Calculated properties

ωB97M-V/SMD//B3LYP-D4 run on first transition state in the aqueous cleavage of the Si-N bond of Si(NH2)2F-NHSiH3 (a cluster model of silicon nitride) by HF with H3O⁺, 3 further explicit waters, etchant at 1 mol/L, its parts already together, associative path; at this point: Si-F forms and 3 H transfers finished: Si-N Wiberg bond order (bond to the leaving group) = 0.84, intrinsic atomic orbital charge on the central Si = 1.88 e, intrinsic atomic orbital charge on the leaving N = -1.19 e, Si-F Wiberg bond order (forming bond) = 0.12